Crystal  Space group  Method  Result
NaHg$_{2}$O$_{2}$I  P6$_{2}$22  DFT-r2SCAN  maximum longitudinal piezoelectric stress coefficient 0.00 C/m2; max. longitudinal piezo coefficient d 0.0 pC/N; abs(d$_{h}$) 0.0 pC/N; effective g$_{33}$ along the optimum direction 0.0 mV m/N; maximum thickness-mode electromechanical coupling coefficient k_t² 0.0 %; square of the largest thickness-shear coupling factor k 0.2 %
titanium platinum antimonide (Ti$_{3}$Pt$_{4}$Sb$_{4}$)  I$\bar{4}$2m  DFT-r2SCAN  maximum longitudinal piezoelectric stress coefficient 0.34 C/m2; max. longitudinal piezo coefficient d 2.8 pC/N; maximum shear piezoelectric charge constant 5.1 pC/N; abs(d$_{h}$) 0.0 pC/N; effective g$_{33}$ along the optimum direction 14.6 mV m/N; maximum thickness-mode electromechanical coupling coefficient k_t² 0.3 %
tetragonal AgInGeS4  I-4  r²SCAN+rVV10 and r²SCAN  maximum longitudinal piezoelectric stress coefficient 0.30 C/m2; max. longitudinal piezo coefficient d 8.2 pC/N; maximum shear piezoelectric charge constant 22.7 pC/N; abs(d$_{h}$) 0.0 pC/N; effective g$_{33}$ along the optimum direction 99.0 mV m/N; maximum thickness-mode electromechanical coupling coefficient k_t² 1.8 %
alpha-quartz-type beryllium fluoride  -  DFT-r2SCAN  maximum longitudinal piezoelectric stress coefficient 0.08 C/m2; max. longitudinal piezo coefficient d 2.2 pC/N; maximum shear piezoelectric charge constant 4.4 pC/N; abs(d$_{h}$) 0.0 pC/N; effective g$_{33}$ along the optimum direction 71.3 mV m/N; maximum thickness-mode electromechanical coupling coefficient k_t² 0.4 %
cadmium telluromolybdate  P$\bar{4}$2$_{1}$m  r²SCAN+rVV10 and r²SCAN  maximum longitudinal piezoelectric stress coefficient 0.64 C/m2; max. longitudinal piezo coefficient d 15.4 pC/N; maximum shear piezoelectric charge constant 37.1 pC/N; abs(d$_{h}$) 0.0 pC/N; effective g$_{33}$ along the optimum direction 77.5 mV m/N; maximum thickness-mode electromechanical coupling coefficient k_t² 2.1 %
Ca$_{3}$Si$_{9}$B$_{36}$C  R3m  DFT-r2SCAN  maximum longitudinal piezoelectric stress coefficient 0.01 C/m2; max. longitudinal piezo coefficient d 0.0 pC/N; maximum shear piezoelectric charge constant 0.1 pC/N; abs(d$_{h}$) 0.0 pC/N; effective g$_{33}$ along the optimum direction 0.4 mV m/N; maximum thickness-mode electromechanical coupling coefficient k_t² 0.0 %
YFe(AsO4)2  I-4m2  r²SCAN+U and HSE06  maximum longitudinal piezoelectric stress coefficient 0.66 C/m2; max. longitudinal piezo coefficient d 5.1 pC/N; maximum shear piezoelectric charge constant 13.4 pC/N; abs(d$_{h}$) 0.0 pC/N; effective g$_{33}$ along the optimum direction 20.3 mV m/N; maximum thickness-mode electromechanical coupling coefficient k_t² 0.8 %
silver gallium sulfide (AgGa$_{5}$S$_{8}$)  P$\bar{4}$2m  DFT-r2SCAN  maximum longitudinal piezoelectric stress coefficient 0.14 C/m2; max. longitudinal piezo coefficient d 2.6 pC/N; maximum shear piezoelectric charge constant 5.6 pC/N; abs(d$_{h}$) 0.0 pC/N; effective g$_{33}$ along the optimum direction 33.7 mV m/N; maximum thickness-mode electromechanical coupling coefficient k_t² 0.3 %